Formula & Symmetry & Case & Theory & Remark & Result \\
\hline
TaNbC & P3m1 & - & HSE06 & doubtful: it includes the strain energy of another functional's geometry & formation energy -0.73 eV/atom \\
silver(I) nitrate & P2$_1$2$_1$2, #18 & (001) face, d$_{slab}$ = 20.4 Å & LDA & - & ionization potential 6.72 eV \\
TiAl3-type Pd$_3$In & - & substitutional Mg on the In site, sublattice concentration 1/8 & HSE06 & - & substitution energy E$_{sub}$ 0.17 eV \\
Ti4Cu5Ag7 & P-43m & - & r2SCAN & doubtful: the cell and its end members may not have kept one structure & energy of mixing ΔE$_{mix}$ (reference states: TiCu$_3$ and TiAg$_3$, both in space group Fm$\bar{3}$m) 77.75 meV per atom \\
Sr3Pt4Zn4 & Immm & - & PBEsol & doubtful & electronic DOS in a window of about ±0.4 eV centered on the Fermi energy 0.349 states/eV per atom \\
Cd$_3$HgSe$_4$ & Amm2, #38 & - & r2SCAN & - & hole effective mass m$_h$* harmonically averaged over directions 0.137 m_e; Voigt–Reuss–Hill shear modulus 14.83 GPa; E$_{Hill}$ 40.61 GPa; ν$_{VRH}$ 0.369; aggregate compressional wave velocity V$_P$ 3.422 km/s; speed of sound (shear waves, polycrystal) 1.561 km/s \\
Fe2Pt5Pd5 & C2/m & neutral Pd vacancy (next to 2 Fe, 4 Pd and 6 Pt), 36-atom cell & r2SCAN & - & electronic DOS in a window of about ±0.4 eV centered on the Fermi energy 0.782 states/eV per atom; near-E$_F$ spin polarization -15.14 %; net spin magnetic moment per cell 29.89 μB; largest atomic spin magnetic moment 3.573 μB \\
Sr3Ag9In2 & C2/m & Al substituting for In, 1 in 4 & PET-OMat-S (machine-learned potential) & - & substitution energy E$_{sub}$ 0.27 eV \\